Compound & System & Theory & Remark & Result \\
\hline
reaction Mo(CH2CHCH2)Cp(CO)2* → Mo(CH2CHCH2)Cp(CO)* + CO* on Mo(110) precovered with 4.6 H per nm² & surface cell area 1.75 nm² & optB88-vdW//rev-vdW-DF2 & the same calculation in rev-vdW-DF2 missed its lab check on clean surfaces' barriers; a bond is so stretched that an adsorbate may be little more than its pieces; an adsorbed state may be short-lived & activation barrier from the adsorbed reactant 0.34 eV \\
elementary step CH3NH2* + * → CH3* + NH2* on Ru(10-11) & - & RPBE//rev-vdW-DF2 & - & activation barrier from the adsorbed reactant 1.83 eV; energy of the transition state relative to the gas-phase reactant 1.09 eV \\